First-principles data

| formula | symmetry | system | theory | remark | result | measured |
|---|---|---|---|---|---|---|
| tetragonal Rb2NbSeBrCl4 | I4mm | - | r²SCAN+D3(BJ)-ATM | doubtful | CBM effective mass 2.02 m_0 | - |
| orthorhombic Cs2CaBrClI2 | Immm | - | LDA | doubtful: it includes the strain energy of another functional's geometry | E_mix (ref. Cs2CaCl2I2 and Cs2CaBr2I2, both I4/mmm) 1.290 meV per atom | - |
| half-Heusler LiZnAs | F-43m | -1% uniaxial strain along [110] | r2SCAN | - | volume 17.1 A^3/atom | - |
| hexagonal Pd2Cu3In | P-62m | fixed Au2Cu3In cell | LDA | - | mean density of states in a window of roughly ±0.2 eV centred on EF 0.369 states/eV per atom | - |
| cubic TaNi2Al | Fm-3m | (001) in-plane biaxial strain of -0.5% | HSE06 | - | calculated electronic band gap 0.00 eV | unstrained TaNi2Al (Heusler, Fm-3m): band gap 0 eV (a metal, no gap) |
| TaNb5 | Cmmm | - | HSE06 | doubtful: it includes the strain energy of another functional's geometry | enthalpy of formation 0.00 eV per atom | - |
| tetragonal WRh4 | I4/mmm | - | HSE06 | - | mean density of states in a window of roughly ±0.2 eV centred on EF 0.607 states/eV per atom | - |
| tetragonal MgAu2O4 | I4_1/a | - | r2SCAN | - | enthalpy of formation -0.97 eV per atom | - |
| trigonal YAgTe2 | P3m1 | - | r2SCAN | - | calculated minimum direct band gap 2.002 eV | - |
| tetragonal Ru4CoAl5 | P4/mmm | - | LDA | - | mean density of states in a window of roughly ±0.2 eV centred on EF 0.704 states/eV per atom | - |
| monoclinic Li4Sr3Ge2N6 | C2/m | - | PBEsol | - | calculated electronic band gap 2.20 eV | - |
| tetragonal ordered BeS0.5Te0.5 | I-42d | - | PET-OMat-S (machine-learned potential) | - | bulk modulus B0 69 GPa | - |
| CsAgSeF6 | P312 | - | HSE06+BSE | - | binding energy E_bind of the lowest momentum-direct exciton 2.907 eV; optical gap (lowest bright exciton) 2.593 eV | - |
| orthorhombic Hf2ZrVN4 | Pmm2 | fixed Hf2ZrTaN4 cell | r2SCAN | - | electron-phonon interaction constant lambda 0.849; electron MFP at 300 K 1.970 nm | - |
| monoclinic BeCuGaS3 | Cm | - | r2SCAN | without LO-TO splitting | top zone-centre optical mode 576 cm⁻¹ | - |
| monoclinic CsAgF5 | C2/m | fixed FrAgF5 cell | r2SCAN | - | lowest q = 0 optical phonon frequency ν_opt (minus sign if imaginary) 45.53 cm⁻¹ | - |